{"formula": "ZrTaIr2Si2", "sg": "#31", "case": "neutral Zr-site vacancy, 24-atom cell", "xc": "r²SCAN", "density of states within about 0.4 eV of the Fermi energy [states/eV per atom]": 0.514}
{"formula": "Ta2Nb13C6N9", "sg": "#8", "case": "far pair", "xc": "r²SCAN", "density of states within about 0.4 eV of the Fermi energy [states/eV per atom]": 0.430, "energy of the pair relative to the two isolated defects [eV]": 0.013}
{"formula": "TiMo3C2N2", "sg": "#164", "xc": "LAK", "density of states within about 0.4 eV of the Fermi energy [states/eV per atom]": 0.355}
{"formula": "MgPd5P", "sg": "#123", "xc": "GGA-PBE", "remark": "doubtful", "density of states within about 0.4 eV of the Fermi energy [states/eV per atom]": 0.320}